First-principles data

rev-vdW-DF2 on r2SCAN+rVV10 geometries run on MgAl2O4 (amorphous), one H2 molecule, at one cell's bottleneck, in a ring of 4 Al and 4 O atoms, centred 1.66 Å from the nearest atom of the undisturbed glass, closest contact H to O 1.93 Å (remark: not checked against measurements; a learned potential made the glass; bonds of the glass change; a lower path may be missing) finished: energy barrier for permeation from the gas phase to the highest saddle point on the most favourable path through the glass = 2.33 eV, percolation barrier for diffusion through the glass, measured from the deepest site = 2.05 eV
RPBE on rescaled r2SCAN geometries run on Ni2Al3 (P-3m1), N_i defect, at 1 bar N2, assuming no compound formation (remark: not checked against measurements; the lowest interstitial has a host atom off its site, which may take a high barrier to reach; in the undisturbed crystal it would dissolve less, bind to vacancies more strongly and perhaps move faster) finished: log₁₀ c_eq (dissolved N atoms per host atom, T = 100 °C) = -17.8, log₁₀ c_eq (dissolved N atoms per host atom, T = 400 °C) = -11.5, log₁₀ c_eq (dissolved N atoms per host atom, T = 800 °C) = -8.6
r2SCAN+rVV10 run on pristine Ru(0001), surface Ru atom (bonded to 9 Ru, and to 2 C of the adsorbate; level with the adsorbate-free surface's top heavy atom; one of 3 alike) beside intact adsorbed NiCp2, adsorbed at a surface density of 0.99 × 10¹⁴ per cm² (remark: partly dissociated, with a bond stretched by over 18%) finished: minimum bond distance r_min(Ru–Ru) = 2.58 angstrom, largest bonded Ru–Ru distance = 2.76 angstrom, shortest Ru–C bond length to the adsorbate = 2.19 angstrom, longest Ru–C bond length to the adsorbate = 2.55 angstrom
harmonic transition-state theory on optB88-vdW//rev-vdW-DF2 run on reaction Ir(EtCp)(chd)* → Ir(cyclo[CH2CHCHCHCHCH])(EtCp)* + H* on Ir(211) precovered with 7.7 CO per nm², 1.82 nm² cell, chd: 1,3-cyclohexadiene (remark: the same calculation in rev-vdW-DF2 missed its lab check on clean surfaces' barriers; may be too fast, as any rise to the separated fragments isn't counted) finished: log10 of the probability of reaction per impinging gas molecule at 300 °C, provided the layer does not block it = 0.0